First-principles data

| compound | symmetry | case | functional | remark | result |
|---|---|---|---|---|---|
| stannite copper cadmium germanium selenide | - | Sc atom occupying a Cd lattice site (ScCd), 1/5 substitution | r²SCAN | - | total spin magnetic moment of the cell 0.926 μB; highest spin moment of any atom 0.282 μB |
| CaMnSb2 | P4/nmm | (100)-oriented surface, 10.7 Å thin film | GGA-PBEsol | not the ground state | workfunction 4.0 eV |